Q: What does r2SCAN with HSE06 band edges give for the Co3Cr–a-ZrO2 interface (remark: a learned potential made the glass; doubtful)?
A: The hole barrier is 3.55 eV.

Q: What does r2SCAN+rVV10 give for F-43m GaSb(111)B with a Fm-3m Na2Te(111) overlayer, fit 2?
A: The work of separation is 0.530 J/m², the shortest distance across is 2.60 Å and the interface dipole is -1.62 eV.